{"formula": "cubic Ge4TeS3", "sg": "Pm-3m, no. 221", "xc": "DFT-PBE", "remark": "doubtful: the cell and its end members may not have kept one structure", "energy of mixing from GeS and GeTe in the Fm-3m structure [meV/atom]": 86.57}